the tetragonal YRh2Si2 (100) surface in I4/mmm (6.0 Å thin film) was studied in DFT (PBEsol), where its work function equals 4.29 eV.
A neutral Te-on-Se antisite in Cd2SeTe in P-4m2 (32-atom cell, from the pure elements) was studied in DFT-LDA (remark: doubtful: it includes the strain energy of another functional's geometry), where its formation energy equals 0.21 eV.
Within DFT (PBEsol), the trigonal ordered In0.5Ga0.5Sb (11-20) surface in P3m1 (6.7 Å thin film) is found to have an electron affinity of 4.45 eV.
The (11-20) surface of Ga2AlAs2Sb in P3m1 (10.4 Å film) was studied in DFT (PBE), where its mean distance to the nearest neighbour equals 2.511 Å, its distance between the film's outermost nuclei equals 9.332 Å and its shortest distance between two atoms equals 2.446 Å.
orthorhombic CoPtSi2 in Pmc21 was studied in PET-OMat-S (machine-learned potential), where its lowest optical phonon at the zone centre (negative if imaginary) equals 81.44 cm⁻¹.
The (100) surface of TiWGe2Si2 in C2 (6.2 Å film) was studied in DFT (PBEsol), where its calculated band gap equals 0.00 eV.
Within DFT-LDA, a neutral S vacancy (site 2 of 3) in Zr2S3Se in P3m1 (24-atom cell, from the pure elements) (remark: doubtful: it includes the strain energy of another functional's geometry) is found to have a formation energy of 2.59 eV.
The (001) surface of NaSi2 in P4132 (6.4 Å film) was studied in DFT (PBEsol), where its electron affinity equals 3.94 eV.
Within DFT-LDA, ReRu in R-3m is found to have a density of states within about 0.4 eV of the Fermi level of 0.949 states/eV per atom.
Within HSE06@PBE, the (001) surface of scheelite-type HfSiO4 in I41/a (10.5 Å film) is found to have an ionization energy of 8.76 eV.
Within PET-OMat-S+D3(BJ) (machine-learned potential), tetragonal Cs2SnPbBr6 in P4/mmm is found to have an energy of mixing from CsPbBr3 and CsSnBr3 in the Pm-3m structure of 1.149 meV/atom.
A nanosheet of TaWTeS3 was studied in DFT-LDA (remark: doubtful: it includes the strain energy of another functional's geometry), where its energy of mixing from TaWS4 and TaWTe4 as such sheets equals -0.468 meV/atom.
Within DFT-LDA, the trigonal ordered HgS0.5Te0.5 (11-20) surface in P3m1 (8.8 Å thin film) is found to have an electron affinity of 4.72 eV.
the orthorhombic NbMo5 (010) surface in Cmmm (8.9 Å thin film) was studied in DFT (PBE), where its density of states within about 0.2 eV of the Fermi level equals 0.862 states/eV per atom.
Within PET-OMat-S (machine-learned potential), a neutral vacancy on the Nb sublattice in a sheet of NbS2 (supercell size: 36 atoms, chemical potential limit: S-rich) is found to have a formation energy of 2.41 eV.
Within DFT (PBE), the (001) surface of Ta3GeSi5 in C2 (6.6 Å film) is found to have a work function of 4.23 eV.
Within r2SCAN meta-GGA, the (11-20) surface of InAl2BSb4 in R3m (10.5 Å film) is found to have an ionization energy of 4.68 eV.
the orthorhombic ordered Hf0.5Ti0.5O2 (100) surface in Pmma (5.8 Å thin film) was studied in r2SCAN meta-GGA, where its surface energy equals 1.04 J/m².
Al on the Zn site (4-fold site) in hexagonal Zn2Mn3O8 in P63mc (1/4 substitution) was studied in PBE+U, where its net spin moment of the cell equals 19 μB and its largest spin moment on one atom equals 3.326 μB.
Within DFT (PBE), Pt on the Ru site in tetragonal LaRu2Si2 in I4/mmm (1/10 substitution) is found to have a lattice constant a of 4.223 Å, a lattice constant c of 10.06 Å, a mean distance from the doped site to its 4 nearest neighbours of 2.462 Å and a change in volume per atom of -0.017 %.
A neutral W vacancy in WMoSe4 in P-3m1 (36-atom cell, from the pure elements) was studied in PET-OMat-S+D3(BJ) (machine-learned potential), where its formation energy equals 4.26 eV.
Within r2SCAN meta-GGA, neutral antisite Ti on the Ta sublattice in orthorhombic TiTaAl6 in Cmmm (32-atom supercell) is found to have a density of states within about 0.4 eV of the Fermi level of 0.327 states/eV per atom.
A neutral O vacancy (site 2 of 2) in GaAlO3 in R32 (40-atom cell, from the pure elements) was studied in PBE+D3(BJ) (remark: doubtful: it includes the strain energy of another functional's geometry), where its formation energy equals 6.27 eV.
orthorhombic Mg3Ag5 in C222 was studied in DFT (PBEsol), where its density of states within about 0.4 eV of the Fermi level equals 0.286 states/eV per atom.